First-principles data

With rVV10, we obtain for trigonal V2ZrS4Se2 in P-3m1 (-2.25% biaxial (0001) strain at constant perpendicular cell length) a magnetic moment per atom of 0.22 Bohr magnetons per atom.
Calculations on orthorhombic Co2MnY2 in Immm with HSE06 yield a magnetic moment per atom of 1.38 Bohr magnetons per atom.
Calculations on tetragonal IrSc4Mg3 in P4/mmm with vdW-DF-cx (remark: doubtful) yield a magnetic moment per atom of 0.00 Bohr magnetons per atom.
With BLYP+U, we obtain for Sr2RuHgO6 in C2/m a magnetic moment per atom of 0.20 Bohr magnetons per atom.